First-principles data

With LAK on r2SCAN geometries, we obtain for an O atom (bonded to 3 In and 1 Zn; 3.50 Å from the defect) at an O vacancy holding two H (charge +2; as one H on metal and a hydroxyl; the missing O was bonded to 1 In and 2 Zn; nearest metals Zn at 1.7 Å, In at 2.1 Å, Zn at 2.5 Å, In at 3.4 Å and In at 3.5 Å) in indium zinc oxide (amorphous, 2 In per 1 Zn) (remark: such values missed their lab check; a learned potential made the glass) a ¹⁷O quadrupole coupling C_Q (eQV_zz/h) of 1.06 MHz. With HSE06 on r2SCAN geometries, we obtain for an O atom (bonded to 4 In; 4.00 Å from the defect) at interstitial H (charge -1; as H on metal; nearest metals In at 1.8 Å, In at 2.0 Å, In at 3.1 Å, In at 3.2 Å and In at 3.2 Å) in a-In<sub>2</sub>O<sub>3</sub> (remark: such values missed their lab check; a learned potential made the glass; usually not the lowest form at this charge) a ¹⁷O quadrupole coupling C_Q (eQV_zz/h) of 3.34 MHz.